With PBEsol, we obtain for the yttrium scandium aluminum nitride YSc2Al2N5 in R3m a density of 4.725 g/cm³, an average nearest-neighbour interatomic distance of 2.171 angstrom, a lattice parameter a of 3.121 angstrom, a c-axis lattice parameter of 37.85 angstrom and a ⟨d_NN⟩ (Al site, 6-fold coordination) of 2.122 angstrom.
Calculations on ordered Mg0.75Zn0.25S in Cmmm with PBEsol yield a density of 3.258 g/cm³, an average nearest-neighbour interatomic distance of 2.555 angstrom, a lattice parameter a of 7.262 angstrom, a b-axis length of 10.29 angstrom, a c-axis lattice parameter of 3.634 angstrom and a ⟨d_NN⟩ (S site, 6-fold coordination) of 2.571 angstrom.
Calculations on B6N5As in R32 with rev-vdW-DF2 yield a density of 2.740 g/cm³, an average nearest-neighbour interatomic distance of 1.514 angstrom, a lattice parameter a of 4.622 angstrom, a c-axis lattice parameter of 20.62 angstrom and a ⟨d_NN⟩ (As site, 3-fold coordination) of 1.819 angstrom.
With PBEsol, we obtain for the cesium lutetium chloride CsLuCl4 in P42/nmc a density of 3.190 g/cm³, an average nearest-neighbour interatomic distance of 2.608 angstrom, a lattice parameter a of 7.282 angstrom, a c-axis lattice parameter of 8.828 angstrom and a ⟨d_NN⟩ (Lu site, 4-fold coordination) of 2.424 angstrom.